crystal  space group  system  theory  result
trigonal Na2PbSe2  P-3m1  -  PBEsol  Debye characteristic temperature from elastic data 203.3 K
In3Al2P4Sb  R3m  +1.5% biaxial strain in the (0001) plane  r2SCAN  unit cell dimension a 4.193 Å; lattice constant c 50.77 Å; density ρ 4.150 g/cm^3; ⟨dNN⟩ 2.512 Å; shortest Sb–X distance (X in the first shell) 2.647 Å; longest Sb bond length in the first coordination shell 2.716 Å
trigonal Pt9CdIn2  P-3m1  -  r2SCAN  unit cell dimension a 5.676 Å; lattice constant c 6.940 Å; density ρ 17.99 g/cm^3; ⟨dNN⟩ 2.821 Å
hexagonal TiAg3  P63/mmc  -  r2SCAN  average volume per atom 17.3 Å³ per atom